tetragonal LiZnIn₂P₃ in I4̄m2, no. 119; r²SCAN; net magnetization: 0.0 μB per atom